{"compound": "bismuth sodium titanate (NaBiTi2O6)", "space_group": "R3, no. 146", "method": "PBE", "density [g/cm³]": 5.79, "energy above competing phases [meV/atom]": 18, "cohesive energy [eV/atom]": 5.70, "expt.": "Na0.5Bi0.5TiO3 (alloy, rhombohedral perovskite, R3c): density = 6.01 g/cm³ (ceramic, X-ray density, powder XRD Rietveld)"}
{"compound": "ZrMnNi4", "space_group": "F-43m", "method": "r²SCAN", "density [g/cm³]": 8.24, "energy above competing phases [meV/atom]": -4, "cohesive energy [eV/atom]": 4.98, "states at Fermi level [per eV per atom]": 0.62}
{"compound": "BaLiBr3", "space_group": "Ama2, no. 40", "method": "r²SCAN", "density [g/cm³]": 4.25, "energy above competing phases [meV/atom]": 20, "cohesive energy [eV/atom]": 3.73}
{"compound": "VCr4TlS8", "space_group": "Cm, no. 8", "method": "r²SCAN", "density [g/cm³]": 4.59, "energy above competing phases [meV/atom]": 3, "cohesive energy [eV/atom]": 4.21}
{"compound": "BFO (BiFeO3)", "space_group": "Pna21, no. 33", "method": "r²SCAN", "density [g/cm³]": 7.71, "cohesive energy [eV/atom]": 4.57, "expt.": "BiFeO3 (R3c): density = 8.38 g/cm³ (bulk)"}
{"compound": "NiSrSbH", "space_group": "Pnma, no. 62", "method": "r²SCAN", "density [g/cm³]": 6.00, "energy above competing phases [meV/atom]": 39, "cohesive energy [eV/atom]": 3.43, "states at Fermi level [per eV per atom]": 0.38}
{"compound": "gadolinium arsenide (GdAs)", "space_group": "Fm-3m, no. 225", "method": "r²SCAN", "density [g/cm³]": 7.56, "energy above competing phases [meV/atom]": -378, "cohesive energy [eV/atom]": 5.19, "states at Fermi level [per eV per atom]": 0.08}
{"compound": "Fe5B2P", "space_group": "I4/mcm, no. 140", "method": "r²SCAN", "density [g/cm³]": 7.11, "energy above competing phases [meV/atom]": -3, "cohesive energy [eV/atom]": 5.18, "states at Fermi level [per eV per atom]": 0.57}
{"compound": "Al4Mn3CaO12", "space_group": "Im-3, no. 204", "method": "r2SCAN+U", "density [g/cm³]": 4.55, "energy above competing phases [meV/atom]": 56, "states at Fermi level [per eV per atom]": 0.26}
{"compound": "BaFe2P2", "space_group": "I4/mmm", "method": "PBEsol", "density [g/cm³]": 6.02, "states at Fermi level [per eV per atom]": 0.50}
{"compound": "Hg3RhK", "space_group": "Pm-3m, no. 221", "method": "r²SCAN", "density [g/cm³]": 8.54, "energy above competing phases [meV/atom]": 8, "cohesive energy [eV/atom]": 1.74, "states at Fermi level [per eV per atom]": 0.28}
{"compound": "Li2Mg(CO3)2", "space_group": "R-3", "method": "r2SCAN+rVV10", "density [g/cm³]": 2.68, "energy above competing phases [meV/atom]": 15, "cohesive energy [eV/atom]": 5.55}
{"compound": "half-Heusler NiMgSb", "method": "r²SCAN", "density [g/cm³]": 6.19, "cohesive energy [eV/atom]": 3.41, "states at Fermi level [per eV per atom]": 0.48}
{"compound": "BaF2", "space_group": "P4/nmm", "method": "PBE", "density [g/cm³]": 5.16, "energy above competing phases [meV/atom]": 76, "cohesive energy [eV/atom]": 5.22, "expt.": "BaF2 (Fm-3m): density = 4.89 g/cm³ (undoped), cohesive energy = 366.7 kcal/mol"}
{"compound": "MgGeO2(OH)2", "space_group": "Pm", "method": "r²SCAN", "density [g/cm³]": 4.30, "energy above competing phases [meV/atom]": 32, "cohesive energy [eV/atom]": 4.54}
{"compound": "V4CrO4F2", "space_group": "P2/m, no. 10", "method": "r2SCAN+U", "density [g/cm³]": 4.74, "energy above competing phases [meV/atom]": 88}
{"compound": "Eu3Y4Rh4Te5", "space_group": "R-3m", "method": "PBE", "density [g/cm³]": 6.94, "energy above competing phases [meV/atom]": 34, "cohesive energy [eV/atom]": 4.82, "states at Fermi level [per eV per atom]": 0.31}
{"compound": "Pt3PbSe5", "space_group": "P31m, no. 157", "method": "r²SCAN", "density [g/cm³]": 9.99, "energy above competing phases [meV/atom]": 54, "cohesive energy [eV/atom]": 4.04, "states at Fermi level [per eV per atom]": 0.31}
{"compound": "KAsSeS", "space_group": "Cm, no. 8", "method": "rev-vdW-DF2", "density [g/cm³]": 3.34}
{"compound": "Co2GdB2", "space_group": "I4/mmm, no. 139", "method": "PBE", "density [g/cm³]": 8.13, "energy above competing phases [meV/atom]": -60, "cohesive energy [eV/atom]": 5.79, "states at Fermi level [per eV per atom]": 0.30}
{"compound": "PbYNa", "space_group": "F-43m, no. 216", "method": "r²SCAN", "density [g/cm³]": 5.47, "cohesive energy [eV/atom]": 3.06}
{"compound": "RhFe5N4", "space_group": "P-4m2, no. 115", "method": "r²SCAN", "density [g/cm³]": 6.45, "energy above competing phases [meV/atom]": 119, "cohesive energy [eV/atom]": 4.84, "states at Fermi level [per eV per atom]": 0.52}
{"compound": "cesium tetraiodogallate (CsGaI4)", "space_group": "P42/nmc, no. 137", "method": "rev-vdW-DF2", "density [g/cm³]": 3.92, "energy above competing phases [meV/atom]": 51}
{"compound": "SnTiO3", "space_group": "R-3, no. 148", "method": "r²SCAN", "density [g/cm³]": 4.41, "energy above competing phases [meV/atom]": 7, "cohesive energy [eV/atom]": 5.82}